ωB97M-V//r2SCAN+rVV10 predicts that the reaction O-H* + Ru(EtCp)(dmpd) → O-Ru(EtCp)* + Hdmpd (first ligand exchange; dmpd = 2,4-dimethylpentadienyl) on monoclinic HfO2(-111) with hydroxyl coverages of 2.3 OH/nm² (terminal) and 2.3 OH/nm² (bridging) (A = 1.31 nm² per surface cell) (remark: not checked against measurements) has a precursor-state adsorption energy before reaction (negative = bound) of -1.17 eV, an energy change on going from the separated reactants to the separated products of 1.22 eV, an E_rxn at the most stable site found (separated products vs. separated reactants) of 0.04 eV, an E(adsorbed products) − E(separated reactants), before desorption of -0.40 eV and a desorption energy of the gaseous product of 1.62 eV.
HSE06 gives P on Si's site next to interstitial O in α-quartz SiO2 (space group P3221) (charge 0, spin 1/2, about C2 symmetry, nucleus: O with 1 Si at 1.61 Å and 1 P at 1.65 Å, 2.14 Å from the atom with the most spin, mean of 2 alike) a spin-up minus spin-down p occupation in the atom's PAW sphere of 0.102 electrons.
ωB97M-V//r2SCAN+rVV10 gives the reaction APTES → C9H22NO3Si* + H* (by N-H scission, opening one of the surface's Si-N bonds; APTES = (3-aminopropyl)triethoxysilane) on non-crystalline Si3N4 with 4.3 surface NH2 and 4.3 surface NH per square nanometer (A = 1.16 nm² per cell) (remark: r2SCAN+rVV10 missed its lab check on barriers; crowded by its periodic images; its edge-sharing tetrahedra may be unusually reactive; one patch of a glass that a learned potential made; the slab has a lower form) an activation barrier from the adsorbed state of 1.53 eV and an energy of the transition state with respect to the separated reactants of 0.11 eV.
r²SCAN gives the CsCl-type RuAl(110) / about 10 Å of melt-quenched Ta3SiN2 / CsCl-type RuAl(110) junction (3 small samples computed, value for the lowest in energy, bottom layer written first and top layer last, close-packed atomic rows parallel) (remark: this method missed its lab check; a learned potential made the glass; it has moments that may be an artifact) a rigid W_sep at the weakest rigid cut of 4.35 J/m², a relaxed work of separation at the weakest rigid cut of 4.27 J/m², a rigid work of separation (between the lower RuAl and the Ta3SiN2) of 4.54 J/m² and a rigid work of separation (between the Ta3SiN2 and the upper RuAl) of 4.47 J/m².
r2SCAN+rVV10 gives substitutional Zr on the Hf site in freestanding 1T-HfSe2 monolayer a thermodynamically stable charge state with the Fermi level at mid-gap of 0.00 e.
r2SCAN+rVV10//rev-vdW-DF2 gives the elementary step *N2H4 → *NH2NH + *H on Ir(111) in the presence of 1.9 adsorbed MeCp per nm² (in-plane cell area 1.61 nm²) (remark: the same calculation in rev-vdW-DF2 missed its lab check on clean surfaces' barriers; any barrier to entering the layer is left out) a transition-state energy relative to the gas-phase reactant of -0.70 eV.
rev-vdW-DF2 predicts that solid In(C15H27P2) (C15H27P2 has SMILES CC(C)(C)c1pc(C(C)(C)C)c(C(C)(C)C)[p-]1) (disordered molecular crystal modeled as ordered, space group P-1, 2 formula units in the primitive cell) (remark: this method missed its lab check on differences between like compounds; this functional's sublimation energies depend on the pseudopotentials) has a vibrationless sublimation energy Δ_subE at 0 K of 125.7 kJ/mol, an estimated sublimation enthalpy ΔH_sub at 298 K (static ΔE_sub − 2RT) of 120.7 kJ/mol, an E(unrelaxed isolated molecule) − E(crystal per molecule) of 129.9 kJ/mol and a ΔE_intra (crystal conformation → relaxed gas-phase conformation) of -4.2 kJ/mol.
a collision-limit estimate on CCSD(T)//PBE0-D3(BJ) predicts that the gas-phase reaction TaMe2 → TaMe + Me (remark: not checked against measurements; a ground state's spin is unsure) has an upper limit of log10 k∞ (k∞ in s⁻¹) at 200 °C of -15.3, an upper limit of log10 k∞ (k∞ in s⁻¹) at 300 °C of -9.7 and an upper limit of log10 k∞ (k∞ in s⁻¹) at 400 °C of -5.8.